Calculated properties

r2SCAN+D3(BJ) predicts that Sc2InGaN4 [Amm2, #38] has a formation energy of -1.09 eV per atom.

optPBE-vdW gives B4N2AsP [Pm, #6] a formation energy of -0.15 eV per atom.